ScRe2CoB3 (space group Cmcm) | r²SCAN | mass per unit volume: 11.61 g/cm³ | cohesive energy of the solid: 6.47 eV atom⁻¹ | electronic DOS g(E_F): 0.281 per eV per atom
monoclinic PtInS4 (space group C2/m, no. 12) | r²SCAN+rVV10 | E_form: -0.5 eV atom⁻¹